First-principles data

| Formula | Space group | Case | expt. | Method | Remark | Result |
|---|---|---|---|---|---|---|
| TaC | P3m1 | neutral Ta interstitial, 30-atom cell, C-rich | - | WC | doubtful: it includes the strain energy of another functional's geometry | formation enthalpy 0.84 eV |
| Sb2Se2Te | R-3m | nanosheet, 1 layer | - | PBE+D3(BJ) | - | CBM effective mass 0.10 m_0 |
| rutile vanadium dioxide(0 0 1) | P4_2/mnm | 7.0 Å film | VO2 (P21/c): work function = 4.81 eV | r2SCAN meta-GGA | - | work function Φ 5.06 eV |
| AlBN2 | R3m | - | - | rSCAN | doubtful: it includes the strain energy of another functional's geometry | formation enthalpy -1.09 eV per atom |
| rock-salt lead telluride(1 1 0) | Fm-3m | 9.1 Å film | - | PET-MAD-S 1.6 (machine-learned potential) | - | surface formation energy 0.27 J m-2 |
| B4 magnesium selenide(10-10) | - | 14.6 Å film | - | DFT (PBEsol) | - | surface formation energy 0.47 J m-2 |
| ordered Mg0.75Zn0.25Se | P-43m | - | - | PET-OMAD-S (machine-learned potential) | - | formation enthalpy -1.07 eV per atom |
| Ni3Pt2Co3 | P4mm | Zn substitutional on Co (next to 4 Co, 4 Ni and 4 Pt), 16.7% Zn | - | AM05 | - | DOS within ~0.4 eV of E_F 1.233 states/eV per atom; near-E_F spin polarization -49.99 %; total spin moment m_s of the cell 13.79 Bohr magnetons; maximum local spin moment 1.777 Bohr magnetons |